DFT results

## Rb4NiO4 (C2/m), neutral missing Rb atom (v_{Rb}) (6-fold site), 36-atom simulation cell, with respect to the elemental phases
HSE06 hybrid DFT results
remark: doubtful: it includes the strain energy of another functional's geometry
defect formation energy: 2.46 eV

## magnesium aluminum oxide (I4_1/amd), Pt substitutional on Al (Pt_{Al}), 1 of 8 replaced
r2SCAN meta-GGA results
total spin magnetic moment of the cell: 0.999 Bohr magnetons
maximum local spin moment: 0.600 Bohr magnetons

## Ta5Ru (P4/mmm), (110) surface, 11.3 Å film
BLYP results
workfunction: 4.17 eV

## CaCu2Al (P6_3/mmc)
DFT (PBEsol) results
density of states within about 0.2 eV of the Fermi energy: 0.444 states/eV per atom